First-principles data

Crystal & Symmetry & System & Method & Remark & Result \\
\hline
gas-phase formation of AlI$_{3}$ and HF from AlFI$_{2}$ and HI by protonolysis & - & - & PBE0-D3(BJ)//ωB97X-D3(BJ) & the same calculation in ωB97M-V missed its lab check on activation energies; the saddle lies below the separated products & singlet TS enthalpy relative to isolated reactants (T = 298 K) -10.7 kJ/mol \\
alpha-Al$_{2}$O$_{3}$ & - & N$_\text{O}$–Si$_\text{Al}$ complex, charge-state-specific ground-state geometry & HSE06 hybrid DFT & not checked against measurements & lowest eigenvalue of the elastic dipole tensor in charge state -2, with the Fermi level at the VBM (positive for lattice expansion) 5.7 eV; intermediate principal value of the force dipole tensor (elastic dipole, positive for dilation of the crystal) in the -2 charge state, E$_{F}$ at the valence band top 26.9 eV; largest elastic dipole eigenvalue at charge -2, Fermi energy at the valence-band maximum (positive if the lattice expands) 28.9 eV \\
amorphous In-Ga-Zn oxide (In:Ga:Zn = 3:1:1) & - & O atom (bonded to 3 In and 1 Zn; 3.74 Å from the defect) at an O vacancy (charge +2; the missing O was bonded to 3 In; nearest metals In at 2.4 Å, In at 2.5 Å, In at 3.0 Å, Zn at 3.1 Å and In at 3.2 Å) & HSE06 on r2SCAN geometries & such values missed their lab check; a learned potential made the glass & C_Q(¹⁷O) 2.34 MHz \\
amorphous In-Ga-Zn-O (In:Ga:Zn = 4:2:3) & - & In atom (bonded to 5 O; 2.83 Å from the defect) at interstitial H (charge -1; as a hydroxyl; nearest metals Zn at 2.4 Å, In at 2.7 Å, In at 2.8 Å, In at 2.8 Å and Ga at 3.4 Å) & r2SCAN meta-GGA & not checked against measurements; a learned potential made the glass; it may ionize in a larger cell; metals trap two of the electrons, and in HSE06 such forms are almost never as stable as charge +1; includes a lasting rearrangement of the glass; without the cell's charged background, about 0.2 eV higher per unit of positive charge; with the core hole its sign may differ & initial-state In 1s core-level binding energy shift relative to the In average in the defect-free film 0.32 eV; In 1s binding energy shift without final-state effects, relative to the same atom in the absence of the defect 0.07 eV \\
O-deficient site (V_O) with added N close to the a-Al$_{2}$O$_{3}$/a-InGaZnO$_{4}$ interface & - & 2.4 Å from interface 1 on the amorphous InGaZnO$_{4}$ side & r2SCAN meta-GGA & one site in one model; a nearby site is lower; a lower state of another sort isn't counted; a lower structure may be missing; includes a wider rearrangement of the stack; not checked against measurements & E$_{bind}$ of N (isolated-atom reference, positive = stable against loss of the atom), E$_{F}$ at the amorphous InGaZnO$_{4}$ VBM 7.14 eV; E$_{b}$(N) at E$_{F}$ = midgap of a-InGaZnO$_{4}$ (vs. free N atom, E$_{b}$ > 0 means bound) 4.88 eV \\
a-HfO$_{2}$ on a-InGaZn$_{4}$O$_{7}$ & - & interstitial H (charge +1; 1.8 Å into the amorphous HfO2 from the interface; nearest its centre are H at 0.0 Å, O at 1.0 Å and O at 1.7 Å) in a stack & PBEsol on HSE06 geometries & atoms' shifts narrowly missed their lab check; one small model of the interface & initial-state contribution to the defect-induced Zn 2p binding-energy shift of an atom 3.2 Å from the defect's center 0.17 eV; initial-state contribution to the defect-induced O 1s binding-energy shift of an atom 3.2 Å from the defect's center 0.25 eV \\
half-cell reaction [TiOCl(H$_{2}$O)$_{4}$]⁺ + H⁺ + e⁻ → [TiCl(OH)(H$_{2}$O)$_{4}$]⁺ in water & - & - & ωB97M-V/SMD//B3LYP-D4 with 12 explicit outer waters & the method's mean absolute error on like measurements is 0.19 V & standard half-cell reduction potential versus SHE 0.23 V \\
hafnon (HfSiO$_{4}$) & - & point defect Ta$_\text{i}$ & DD-RSH-CAM & this charge state isn't settled & shortest Ta–O bond length, q = -1 2.09 Å; shortest Ta–O bond length, q = -2 2.19 Å; shortest Ta–O bond length, q = -4 1.97 Å; shortest Ta–O bond length, q = -5 2.03 Å \\
monoclinic ZrO$_{2}$ & P2$_{1}$/c, No. 14 & La$_\text{Zr}$–Nb$_\text{Zr}$ complex, charge +1, spin 1/2, about C1 symmetry, nucleus: Zr with 7 O at 2.03 to 2.32 Å, 2.23 Å from the atom with the most spin & HSE06 hybrid DFT & a lower, rearranged state exists; the isotropic part lacks core polarization & ⁹¹Zr dipolar hyperfine term T (A∥ = a$_{iso}$ + 2T) -3.31 MHz \\
amorphous In-Ga-Zn-O (In:Ga:Zn = 3:2:1) & - & O atom (bonded to 2 In, 1 Ga and 1 Zn; 2.52 Å from the defect) at an O vacancy (charge 0; the missing O was bonded to 1 In, 2 Ga and 1 Zn; nearest metals Ga at 1.8 Å, In at 1.8 Å, Zn at 2.5 Å, Ga at 2.5 Å and Ga at 3.5 Å) & r2SCAN meta-GGA & not checked against measurements; a learned potential made the glass; with the core hole its sign may differ & initial-state O 1s core-level binding energy shift relative to the O average in the defect-free film 0.47 eV; O 1s binding energy shift without final-state effects, relative to the same atom in the absence of the defect 0.31 eV \\
Ge dangling bond with three O back-bonds plus an added H atom near the interface between GeO$_{2}$ and Ge(001) & - & 3.6 Å from interface 2 on the amorphous GeO$_{2}$ side & HSE06 hybrid DFT & one site in one model; a nearby site is lower; a lower state of another sort isn't counted; a lower structure may be missing; not checked against measurements & H dissociation energy to an interstitial site 5.0 Å into a-GeO$_{2}$, E$_{F}$ at the germanium midgap (positive if bound) 1.52 eV \\
reconstruction of the F-bearing fluorinated ($\bar{1}$11) facet of m-HfO$_{2}$, after HF adsorption (6.1 molecules nm⁻²) & - & removal of one surface atom as H2O(g), surface area of 1.31 nm² per cell & HSE06//r2SCAN+rVV10 & not checked against measurements; a rebuilt layer, which a real surface needn't reach; an upper bound & minimum removal energy over the sites sampled, any ligands coming from the surface 1.02 eV \\
C on Si's site near the interface of SiO2 on the polar faces of 4H-SiC (model 3) & - & 1.6 Å into the 4H-SiC from interface 2, the C face, (000-1), of 4H-SiC against SiO2, at a site bonded to 4 C & HSE06 hybrid DFT & one site in one model; this method missed its lab check & spacing of the (q/q−1) and (q+1/q) charge transition levels, U_eff = ε(q/q−1) − ε(q+1/q), at q = +1 -0.01 eV; spacing of the (q/q−1) and (q+1/q) charge transition levels, U_eff = ε(q/q−1) − ε(q+1/q), at q = 0 3.68 eV \\
amorphous InGaZnO$_{4}$ (a-InGaZnO$_{4}$) & - & O atom (bonded to 2 In and 1 Ga; 3.53 Å from the defect) at an O vacancy holding two H (charge 0; as one H on metal and a hydroxyl; the missing O was bonded to 3 In; nearest metals In at 2.0 Å, In at 2.2 Å, In at 2.3 Å, Zn at 3.0 Å and In at 3.2 Å) & HSE06 on r2SCAN geometries & such values missed their lab check; a learned potential made the glass; includes a lasting rearrangement of the glass & C_Q(¹⁷O) 5.76 MHz \\
elementary step CHNH* → HCN* + H* at the Al/Ru-terminated (110) surface of RuAl & - & - & RPBE//rev-vdW-DF2 & - & activation energy (E$_{a}$) relative to the adsorbed reactant state 1.23 eV \\
amorphous In-Zn oxide (In:Zn = 5:1) & - & O atom (bonded to 3 In; 3.14 Å from the defect) at interstitial H (charge +1; as a hydroxyl; nearest metals In at 2.6 Å, In at 2.8 Å, In at 2.9 Å, In at 2.9 Å and In at 3.1 Å) & r2SCAN meta-GGA & not checked against measurements; a learned potential made the glass; without the cell's charged background, about 0.2 eV higher per unit of positive charge; with the core hole its sign may differ & initial-state O 1s core-level binding energy shift relative to the O average in the defect-free film -0.41 eV; O 1s binding energy shift without final-state effects, relative to the same atom in the absence of the defect 0.13 eV \\
c-BN & - & point defect Au$_\text{B}$ & r2SCAN with HSE06 band edges & spin-orbit coupling matters here, and is left out; less sure for a partly filled d or f shell; a charge may not be stable; an unsure finite-size correction; the host's gap may be too narrow & (2+/1+) thermodynamic transition level above the valence band edge 0.25 eV; (2+/1+) thermodynamic transition level below the conduction band edge 5.54 eV \\
H-terminated Ge(111) & - & reaction H* + H* → H2(g) (recombinative desorption) at two neighbouring top atoms (Ge-H and Sn-H), A = 1.25 nm² per surface cell & rev-vdW-DF2//r2SCAN+rVV10 & not checked against measurements & ΔE$_{rxn}$ (separated products) 0.74 eV; E$_{rxn}$, adsorbed final state, no desorption 0.69 eV; energy required to desorb the gaseous product 0.06 eV \\
gas-phase protonolysis Ir(Me-amd)(CO)$_{2}$ + HCOOH → Ir(HCOO)(CO)$_{2}$ + HMe-amd & - & HMe-amd: N,N'-dimethylacetamidine, Me-amd: N,N'-dimethylacetamidinate & r2SCAN-D4//ωB97X-D3(BJ) & the same calculation in ωB97M-V missed its lab check on activation energies; the saddle lies below the separated products & singlet TS enthalpy relative to isolated reactants (T = 298 K) 10.1 kJ/mol \\
otherwise H-terminated Si(110) & - & band of the Si-H stretch of SiH bonded to Ge and two Si (one mode per cell) beside the reacting site before the step SiH2Cl2(g) → SiH2Cl* + Cl* (at two bonded surface atoms (bare Si and bare Ge)), in-plane cell area of 1.3 nm² & DFT (PBEsol) & not checked against measurements & surface-normal component of the infrared intensity per cell 6.6 km/mol \\
Co & P6$_{3}$/mmc, No. 194 & isolated 3.96 nm thick (0001) slab, 20-layer slab & r2SCAN on rescaled PBEsol geometries & not checked against measurements & formation energy per atom relative to the parent bulk crystal at 0 K 0.072 eV/atom; energy relative to bulk, normalised to the nominal surface area (T = 0 K) 2.18 J/m² \\
HfF$_{4}$(100) & - & ligand transfer F* + Si(CH3)3(NMe2) → NMe2* + SiF(CH3)3, which hands NMe2 to a top Hf atom (originally bonded to 6 F), surface area of 1.52 nm² per cell & RPBE//r2SCAN+rVV10 & r2SCAN+rVV10 missed its lab check on barriers; a lower path may exist & E$_{a}$ from the adsorbed state 1.18 eV; transition state energy with respect to the separated reactants 1.44 eV; reverse barrier from the adsorbed products 0.79 eV; E$_{a}$,overall (largest rise from any state to a later one, incl. desorption) 1.44 eV \\
AlN(0001), with three F for every four top Al atoms & - & surface F atom (bonded to 2 Al; 0.5 Å below the adsorbate-free surface's top heavy atom) beside reacted CF2 (split into C (on Al and N) and 2 × F (on Al)), coverage 1.00 per nm² & r2SCAN+rVV10 & the slab has an unscreened polarization field; other products may be lower & minimum F–Al bond length 1.85 Å; distance from F to its farthest bonded Al neighbor 1.96 Å \\
the transition state in the aqueous cleavage of the Ti-N bond of Ti(NH2)3-NHTi(NH2)3 (a cluster model of a nitrogen-rich nitride of Ti) by acid hydrolysis with H3O⁺ & - & 3 further explicit waters, etchant at 1 mol/L, hydrolysis; at this point: Ti-N breaks & B3LYP-D4/C-PCM & - & imaginary frequency magnitude 72 1/cm \\